Simulation summary

At the PET-OMat-S (machine-learned potential) level, the (0001) surface of Fe3Ni (R-3m) (4.8 Å film) shows a specific surface energy of 2.5 J/m2.